Simulation summary

DFT-r2SCAN run on aluminum nitride, pair made of a B substitutional on Al and a B substitutional on Al, charge +1, C1 symmetry, atom: the defect's B with the longer distance to its nearest N, with 4 N as neighbours finished: on-site force constant (stiffest axis, with all other atoms held) = 20.2 eV/Å², on-site force constant (middle axis, with all other atoms held) = 16.7 eV/Å², on-site force constant (softest axis, with all other atoms held) = 13.2 eV/Å²
DFT-r2SCAN run on 4H-silicon carbide, pair made of a P substitutional on Si and the O interstitial, 4H polytype, charge -1, Cs symmetry, atom: the defect's P, with 1 O and 4 C as neighbours finished: on-site force constant (stiffest axis, with all other atoms held) = 29.5 eV/Å², on-site force constant (middle axis, with all other atoms held) = 28.6 eV/Å², on-site force constant (softest axis, with all other atoms held) = 24.1 eV/Å²
DFT-r2SCAN run on indium phosphide, pair made of a Mg substitutional on In and a N substitutional on P, charge -1, C3v symmetry, atom: the defect's Mg, with 1 N and 3 P as neighbours finished: on-site force constant (stiffest axis, with all other atoms held) = 7.46 eV/Å², on-site force constant (middle axis, with all other atoms held) = 5.34 eV/Å², on-site force constant (softest axis, with all other atoms held) = 5.27 eV/Å²
DFT-r2SCAN run on α-alumina (space group R-3c, rhombohedral), pair made of an O self-interstitial and an O self-interstitial, charge +2, C1 symmetry, atom: the defect's O with the longer distance to its nearest O, with 1 O and 2 Al as neighbours finished: on-site force constant (stiffest axis, with all other atoms held) = 40.8 eV/Å², on-site force constant (middle axis, with all other atoms held) = 28.8 eV/Å², on-site force constant (softest axis, with all other atoms held) = 8.26 eV/Å²
DFT-r2SCAN run on zinc oxide, pair made of an Al substitutional on Zn and a Mg substitutional on Zn, charge +1, Cs symmetry, atom: the defect's Mg, with 4 O as neighbours finished: on-site force constant (stiffest axis, with all other atoms held) = 14.6 eV/Å², on-site force constant (middle axis, with all other atoms held) = 13.7 eV/Å², on-site force constant (softest axis, with all other atoms held) = 12.1 eV/Å²
DFT-r2SCAN run on germanium, pair made of C on a lattice site and Si on a lattice site, at the measured lattice, charge 0, C3v symmetry, atom: the defect's C, with 1 Si and 3 Ge as neighbours finished: on-site force constant (stiffest axis, with all other atoms held) = 12.7 eV/Å², on-site force constant (middle axis, with all other atoms held) = 9.99 eV/Å², on-site force constant (softest axis, with all other atoms held) = 9.96 eV/Å²
DFT-r2SCAN run on zinc-blende ZnSe (space group F-43m), vacancy of Se next to interstitial H, charge -1, C2v symmetry, atom: the defect's H, with 2 Zn as neighbours (remark: the cell may be too small) finished: on-site force constant (stiffest axis, with all other atoms held) = 7.21 eV/Å², on-site force constant (middle axis, with all other atoms held) = 1.66 eV/Å², on-site force constant (softest axis, with all other atoms held) = 1.24 eV/Å², harmonic zero-point energy with H less that with D = 48 meV
DFT-r2SCAN run on MgO (space group Fm-3m), N on O's site next to a vacancy of Mg, charge +1, Cs symmetry, atom: the defect's N, with 1 O and 1 Mg as neighbours finished: on-site force constant (stiffest axis, with all other atoms held) = 37.8 eV/Å², on-site force constant (middle axis, with all other atoms held) = 6.46 eV/Å², on-site force constant (softest axis, with all other atoms held) = 4.51 eV/Å²
DFT-r2SCAN run on gallium arsenide, C interstitial, charge +1, C2v symmetry, atom: the defect's C, with 1 Ga and 2 As as neighbours finished: on-site force constant (stiffest axis, with all other atoms held) = 23.1 eV/Å², on-site force constant (middle axis, with all other atoms held) = 22.6 eV/Å², on-site force constant (softest axis, with all other atoms held) = 2.32 eV/Å²
DFT-r2SCAN run on HfZrO4 (space group Pc), C on O's site next to Ta on Hf's site, polar orthorhombic phase, Hf and Zr in alternate (001) planes, charge -3, at a 4-fold site of O, C1 symmetry, atom: the defect's C, with 1 Ta, 2 Zr, 1 Hf and 1 O as neighbours finished: on-site force constant (stiffest axis, with all other atoms held) = 28.9 eV/Å², on-site force constant (middle axis, with all other atoms held) = 19.8 eV/Å², on-site force constant (softest axis, with all other atoms held) = 17.4 eV/Å²